formula, space group, case, functional, result
Li3NbO4 (lithium orthoniobate), "Pmn2_1, no. 31", "(010) slab, 11.2 Å thick film", HISS, electron affinity (EA) 0.81 eV
HfTi2Se, -, "(110)-cut slab, slab thickness of about 10 Å, surface indexed in the ordered cell", hybrid DFT (HSE06), calculated band gap E_g 0.00 eV
Sr3SeS2, "P-3m1, no. 164", -, evGW@r2SCAN, calculated band gap E_g 4.05 eV
Ti8Al4CN3, "P-3m1, no. 164", -, DFT (r2SCAN), electronic DOS in a window of about ±0.4 eV centered on the Fermi energy 0.418 states/eV per atom
(0001)-oriented Mn2Ga2Sn surface, "P-3m1, no. 164", 14.9 Å thick film, DFT (LDA), magnetization M 0.94 Bohr magnetons per atom
LiRhGa2, "Fm-3m, no. 225", "substitutional Ir impurity at the Rh site, 1 out of 8", DFT (LDA), electronic DOS in a window of about ±0.4 eV centered on the Fermi energy 0.373 states/eV per atom
(100)-oriented SrAu2SiSe4 surface, "I222, no. 23", 13.1 Å thick film, r2SCAN+D4, surface formation energy 0.54 J/m^2
Cu6SnO8, "Fm-3m, no. 225", "neutral O self-interstitial, 30 atoms per supercell", MS-B86bl, electronic DOS in a window of about ±0.4 eV centered on the Fermi energy 0.525 states/eV per atom
Sr3As2 (strontium arsenide), "P-3m1, no. 164", -, DFT-PBEsol, single-crystal elastic constant C13 29.60 GPa; single-crystal elastic constant C33 34.95 GPa; single-crystal elastic constant C44 28.86 GPa; ν_H 0.292; longitudinal acoustic velocity (polycrystalline average) 3.721 km s⁻¹; v_t (polycrystal) 2.018 km s⁻¹
Au14AgAl, "P4/mmm, no. 123", "neutral Au vacancy defect (site 3 of 5), pure-element reservoirs, 32-atom supercell", DFT-PBEsol, defect formation energy 0.65 eV
BaSr3Pd2Ag6Ga8, "Fmm2, no. 42", -, DFT (r2SCAN), avg. distance from Sr to its 18 NNs 3.529 Å
Ba3InSe4Cl, I4/mcm, -, DSH, calculated widest gap in the density of states around E_F 3.987 eV; calculated occupied-unoccupied gap 3.987 eV
CdHgSTe, R3m, -, OFR2, calculated occupied-unoccupied gap 0.000 eV
(100)-oriented InAlS2 surface, "I4/mcm, no. 140", 7.8 Å thick film, hybrid DFT (HSE06), calculated E_g (direct) 0.662 eV
Y4N3, "I4/mmm, no. 139", -, DFT (r2SCAN), cell length a 4.917 Å; lattice constant c 9.833 Å; density 5.556 g cm⁻³; average distance from each atom to its closest neighbor 2.412 Å; shortest interatomic distance 2.351 Å
(010)-oriented In3Al2P3Sb2 surface, "Cm, no. 8", 8.4 Å thick film, hybrid DFT (HSE06), surface formation energy 0.57 J/m^2
ZnCdHg3S2Te3, "Pm, no. 6", -, DFT (r2SCAN), "density 6.785 g cm⁻³; average distance from each atom to its closest neighbor 2.615 Å; cell length a 7.624 Å; lattice parameter b 4.385 Å; lattice constant c 18.15 Å; ∠(a, c) of the conventional cell 98.31 degrees"
ZrNbCAs, P-3m1, "neutral As vacancy, 32-atom cell", r2SCAN+D3(BJ)-ATM, electronic DOS in a window of about ±0.4 eV centered on the Fermi energy 0.293 states/eV per atom
BaWO3, "Pm-3m, no. 221", -, r2SCAN-L, volume per atom 13.4 A^3/atom
Y4Ni4Ga, "C2/m, no. 12", -, mBEEF, calculated band gap E_g 0.00 eV
PdNiGe, P4/nmm, "Pt substituting for Ni, 1 in 8", DFT (r2SCAN), electronic DOS in a window of about ±0.4 eV centered on the Fermi energy 0.215 states/eV per atom
(10-10)-oriented NiCu5 surface, "P-3m1, no. 164", 6.5 Å thick film, DFT-PBEsol, surface formation energy 2.03 J/m^2
Pb6Se2SBr6, "C2/m, no. 12", -, r2SCAN+rVV10, orientationally averaged effective hole mass (harmonic average) 0.523 m0; ΔE_mix vs. R-3m Pb2SeBr2 and R-3m Pb2SBr2 1.467 meV atom⁻¹
Mg3Ga, -, "(111)-cut slab, approximately 12 Å thick, with Al on the outermost Ga sites", HISS, work function φ 3.78 eV